[HSE] In₂Ru₂O₇ (space group #227): computed minimum vertical gap between the valence and conduction bands = 1.91 eV, computed SOC-corrected band gap = 1.58 eV
[HSE] CuAlI₄ (space group #112): computed minimum vertical gap between the valence and conduction bands = 3.78 eV, computed SOC-corrected band gap = 3.53 eV
[HSE] K₂Zn₂Ga₇P₉ (space group #44): computed minimum vertical gap between the valence and conduction bands = 2.11 eV
[HSE06+D3] PbSe (space group Cmcm): computed minimum vertical gap between the valence and conduction bands = 1.24 eV, computed SOC-corrected band gap = 0.75 eV, D_calc = 8.81 g/cc, formation energy with respect to competing phases = 31 meV per atom [measured: PbSe (phase not stated): band gap 0.26 eV (direct, at L point); PbSe (rock salt, Fm-3m): density 8.3 g/cm³ (300 K); PbSe (rocksalt, Fm-3m): smallest direct gap 0.29 eV (300 K, direct)]